Computed values

| Crystal | Symmetry | System | Method | Workfunction [eV] |
|---|---|---|---|---|
| Rh7In3 | C2/m | (110) surface, 7.7 Å film | DFT-r2SCAN | 4.62 |